We ran r2SCAN on a neutral S vacancy (V_{S}) in a sheet of FGaS (calculated in a cell of 48 atoms) (remark: doubtful) and found that its ionization energy is 6.8 eV. We ran r2SCAN on a (112̄0)-oriented Hg₂MgTe₅Zn₂ surface [R3m, no. 160] (film thickness 4.5 Å) and found that its ionization energy is 5.6 eV. When a (010)-oriented F₂MnO surface [P2₁/c, no. 14] (film thickness 7.4 Å) is calculated with PBEsol, the ionization energy is 5.8 eV. We ran WC on an atomically thin sheet of S₃Sn₂ and found that its ionization energy is 5.7 eV. We ran HSE06 on a (110)-oriented N₂S₂Sr₅ surface [C2/m, no. 12] (film thickness 13.4 Å) and found that its ionization energy is 3.6 eV. We ran HISS on a (101) film of CaCl2 (about 14 Å thick) and found that its ionization energy is 8.8 eV. When S-site As (As_{S}) (site 4 of 4) in a sheet of Mo₄S₄Se₆W (12.5% As substitution) is calculated with r2SCAN (remark: doubtful), the ionization energy is 5.8 eV. When a (100)-oriented In₅P₄Sb surface [Imm2, no. 44] (film thickness 8.5 Å) is calculated with PBEsol, the ionization energy is 5.1 eV. When a (100)-oriented Cs₂MnO₄Rb surface [Imm2, no. 44] (film thickness 6.3 Å) is calculated with HISS, the ionization energy is 4.9 eV. When an atomically thin sheet of BrH₃O [R3m, no. 160] (1L nanosheet) is calculated with rVV10 (remark: doubtful), the ionization energy is 7.7 eV. We ran PBEsol on the (10-10) surface of Ra2SrPo3 [P-3m1] (8.7 Å film) and found that its ionization energy is 4.3 eV. When a (112̄0)-oriented Cl₆LiRbSn surface [P312, no. 149] (film thickness 9.7 Å) is calculated with PBEsol, the ionization energy is 6.6 eV.